MoCr$_{4}$Pt in F-43m, no. 216, iron-for-chromium substitution, 1 out of 16
functional: PBEsol
remark: doubtful
substitution energy E$_{sub}$: -0.21 eV

Sr$_{2}$IrIn$_{2}$ in C2/m, no. 12
functional: MACE-MPA-0 (machine-learned potential)
E$_{form}$: -0.40 eV/atom

Sr$_{5}$Mg in R32, no. 155, (10-10) face, 8.1 Å thick layer
functional: r2SCAN
remark: doubtful: it includes the strain energy of another functional's geometry
specific surface energy: 0.36 J/m^2

La$_{2}$Ni$_{3}$RhGe$_{4}$ in C222, no. 21, bismuth-for-germanium substitution (site 1 of 3), 1 out of 12
functional: optB88-vdW
near-Fermi-level density of states (DOS, window half-width ≈ 0.4 eV): 0.682 states/eV per atom

ScZrTi$_{2}$P$_{2}$ in I4mm, no. 107, neutral phosphorus vacancy (next to 4 Sc, 4 Ti and 1 Zr), 30-atom host supercell, chemical potentials taken from the elemental phases
functional: PET-MAD-S 1.6 (machine-learned potential)
defect formation energy: 5.03 eV

Sn3PtS4Se4 in P3m1, Al substituting for Sn (site 1 of 3), 1 in 9
functional: SG4
remark: doubtful: it includes the strain energy of another functional's geometry
substitution energy E$_{sub}$: -0.57 eV

ScAsS in P4/nmm, neutral S vacancy, 48-atom cell
functional: r2SCAN
average outward relaxation of the first-neighbor shell around the defect: 0.131 Å
max. displacement of host atoms: 0.132 Å

RhPt$_{3}$Zn$_{4}$ in P4/mmm, no. 123, magnesium-for-zinc substitution, 1 out of 16
functional: PBEsol
near-Fermi-level density of states (DOS, window half-width ≈ 0.4 eV): 0.253 states/eV per atom